First-principles data

Crystal	Symmetry	System	Method	Result
Hf<sub>2</sub>FeCu<sub>3</sub>Al<sub>2</sub>	#156	-	PET-OMat-S (machine-learned potential)	bulk modulus B<sub>0</sub> 132 GPa
CaGeTe<sub>2</sub>	#166	-	HSE06	calculated band gap 2.10 eV
CrAu<sub>8</sub>	#139	-	r2SCAN	electronic density of states near the Fermi level (within about 0.2 eV) 0.297 states/eV per atom; spin polarization around the Fermi energy -9.04 %; highest spin moment of any atom 3.909 Bohr magnetons
W<sub>2</sub>Ru<sub>7</sub>Co	#156	-	HSE06	electronic density of states near the Fermi level (within about 0.2 eV) 0.609 states/eV per atom; spin polarization around the Fermi energy -1.71 %; highest spin moment of any atom 2.042 Bohr magnetons
Y<sub>3</sub>O<sub>4</sub>Br	#123	-	PBEsol	atomic volume 16.7 A^3/atom
GaNF	#12	-	LDA	orientationally averaged effective hole mass (harmonic average) 1.499 mₑ
MnFe<sub>6</sub>Al<sub>5</sub>	#65	-	r2SCAN	electronic density of states near the Fermi level (within about 0.4 eV) 1.014 states/eV per atom; spin polarization around the Fermi energy -36.64 %; highest spin moment of any atom 2.543 Bohr magnetons
HfZr<sub>2</sub>VN<sub>4</sub>	#5	-	PBEsol	density 8.815 g/cm^3; mean NN distance 2.186 Å; a-axis lattice constant 6.300 Å; unit-cell parameter b 12.53 Å; unit-cell parameter c 5.465 Å; interaxial angle β in the conventional cell 125.2 °
C<sub>2</sub>F<sub>6</sub>Br<sub>5</sub>SeTa	#36	-	PET-MAD-S 1.6+D3(BJ) (machine-learned potential)	E<sub>f</sub> -1.41 eV per atom
BaCaTe2	P4/mmm	on the lattice of BaSrTe2	r2SCAN	C33 60.88 GPa; C44 14.64 GPa; Poisson's ratio from the Hill-averaged bulk and shear moduli 0.214; longitudinal wave speed c<sub>L</sub> in a polycrystal 3.400 km/s; S-wave velocity of the polycrystalline material 2.050 km/s; Debye temperature from elastic constants 195.6 K
HfNbCoGe2	C2/m	+1% biaxial strain in the (001) plane	r2SCAN	longest center-to-vertex distance in the Ge coordination polyhedron 2.900 Å; strain component in the direction normal to (001) -0.891 %
AlGa<sub>4</sub>NP<sub>4</sub>	#1	(001) biaxial strain, ε<sub>∥</sub> = -2.4%, ε<sub>⊥</sub> = 0	r2SCAN	effective mass of electrons 0.34 mₑ